Computed values

Al3 Gd1 Pd2 (space group P6/mmm, hexagonal), neutral V_Al | r2SCAN meta-GGA | M_tot(with vacancy) − M_tot(pristine) 0.00 μB
Ni4 Pt1 U1 (space group F-43m, cubic), (311)-oriented surface | r2SCAN meta-GGA | surface energy 2.21 J/m2
Cu3 Hf2 Ni4 (space group C2/m, monoclinic), (130)-oriented surface, treated as non-magnetic | r2SCAN meta-GGA | surface energy 2.18 J/m2
As2 Cd2 Sr1 (space group P-3m1, trigonal) | a fit to the RPA's screening (on r2SCAN's bands) | inverse screening radius 1.21 Å⁻¹
Li1 O4 Si1 Tm1 (space group Pnma, orthorhombic), neutral V_O | r2SCAN meta-GGA (remark: 4f moments left out) | M_tot(with vacancy) − M_tot(pristine) 0.00 μB
B1 O4 Ta1 (space group I41/amd, tetragonal), gap: G0W0, wavelength: 589, thickness: 500 | r2SCAN with independent particles and G0W0's gap | spread in the absorption edge across light polarizations 0.16 eV | abs. coeff. (589 nm) 0.00 per μm | maximum theoretical power conversion efficiency (PCE) of a solar absorber layer 500 nm thick 0.0 % | IPA optical dielectric constant 4.26 | constringence 45.8
Mo17 N36 Os1 (space group Cm, monoclinic) | HSE06 hybrid DFT | calculated bandgap 0.54 eV
As1 In1 Te1 Zn1 (space group R3m, rhombohedral) | r2SCAN+rVV10 | incompressibility 56 GPa
Ge2 La1 Ru2 (space group I4/mmm, tetragonal) | r2SCAN, for its lowest face | surface energy 1.15 J/m2 | work function 2.25 eV
Al2 Ge2 O7 (space group C2/c, monoclinic) | r2SCAN meta-GGA | hydrogenic donor ionization energy E_D 139.4 meV | hydrogenic donor radius 7.2 Å | static dielectric constant for point-charge screening 7.3
Ga2 Mo1 O6 (space group P42/mnm, tetragonal), (211)-oriented surface | r2SCAN+rVV10 | surface energy 1.00 J/m2
TlSnTe2 (space group P-3m1), (01-11) surface | r2SCAN+rVV10 | surface energy 0.37 J/m2
O5 Ti2 Tl2 (space group C2/m, monoclinic), neutral V_O | HSE06 hybrid DFT | M_tot(with vacancy) − M_tot(pristine) 0.00 μB
ZnIn2SnO6 (space group R3) | derived from HSE06, and from the study of doping limits (r2SCAN, against HSE06's band edges) | width of the Fermi-level window between the doping limits 1.34 eV
Mg1 O3 Zr1 (space group R-3, rhombohedral) | the study of doping limits (r2SCAN, against HSE06's band edges) | p-type pinning level E_pin − E_VBM 2.26 eV | CBM energy minus n-type Fermi-level pinning energy 0.90 eV
Pd5TlSe (space group P4/mmm) | r2SCAN meta-GGA | crystallographic density D_x 11.47 g/cc | decomposition energy ΔE_d (compound minus competing phases) 3 meV atom⁻¹ | crystal binding energy relative to isolated atoms 3.85 eV atom⁻¹ | density of states at the Fermi energy 0.45 per eV per atom
Hf2 Nb3 Si4 (space group P41212, tetragonal) | r2SCAN meta-GGA | surface energy of the most stable facet and termination 2.01 J/m2 | Φ (lowest-energy face, lowest-energy termination) 4.44 eV
Ca1 Pd1 Zn1 (space group Imma, orthorhombic) | r2SCAN meta-GGA | atomic volume 18.8 Å^3/atom
Zr4GaP (space group P4/mcc) | r2SCAN+rVV10 | incompressibility 129 GPa
BeCdSi2P4 (space group I-4) | HSE06 hybrid DFT | calculated lowest direct bandgap 2.07 eV
C2 Hf1 Ti1 (space group R-3m, rhombohedral) | r2SCAN meta-GGA | incompressibility 250 GPa
Al4 Ga2 O9 (space group P-3c1, trigonal), (01-12)-oriented surface | r2SCAN meta-GGA | surface energy 1.79 J/m2
O6 Si1 Sr1 Te1 (space group P312, trigonal) | r2SCAN+rVV10 | formation energy per atom -2.38 eV atom⁻¹
K2SrP4O12 (space group I-4) | r2SCAN meta-GGA | total magnetic moment per atom 0.00 μB/atom